First-principles data

When wurtzite-type ZnO with lithium substituted on 16.7% and scandium on 16.7% of the cation sites (unstressed, disorder represented by a single Zn32Li8Sc8O48 quasirandom cell) is calculated with DFT (PBEsol) (remark: the same calculation in HSE06 missed its lab check), the theoretical bandgap (counting any defect levels) is 1.36 eV.

When the reaction AlMe3 → AlMe2* + Me* (AlMe3 = trimethylaluminium) at a full inhibitor layer of acetic acid (bound by AcOH → C2H3O2* + ½ H2; 7.6 per nm²), less one molecule per cell, on bare Ru(0001) surface (cell footprint 1.57 nm²) is calculated with optB88-vdW//r²SCAN+rVV10 (remark: not checked against measurements; the top may be a constrained point on the way into the layer), the TS energy relative to separated reactants is -0.34 eV.

We ran DFT (PBEsol) on Si-doped wurtzite Al0.67Sc0.33N with Si on 12.5% of cation sites and charge-compensating vacancies on 4.17% of cation sites (σ = 0, monodomain, single SQS configuration, Al24Sc16Si6N48) (remark: the same calculation in r2SCAN+rVV10 missed its lab check) and found that its piezo coefficient d33 is 19.3 pm/V, its piezo coefficient d31 is -6.7 pm/V, its piezo coefficient d15 is -3.2 pm/V and its thin-film piezoelectric coefficient d33,f along c, substrate-clamped is 11.53 pm/V.

When an In atom (in CH3In; bonded to C, and to 2 Ge of the surface) of reacted InMe3 (split into CH3In (on Ge) and 2 × CH3 (on Si)) on hydrogen-passivated Si0.5Ge0.5(100)-2×1 surface (one H on each dimer atom) (adsorption density 0.82 nm⁻²) is calculated with PBEsol ΔSCF on r²SCAN+rVV10 geometries (remark: its lab check passed, but had no case like this; one random arrangement of the alloy; its calibration, in a metal, may not carry over; other products may be lower), the In 3d5/2 BE (vs. E_vac of the adsorbate-free surface, one-point calibration to experiment) is 449.20 eV.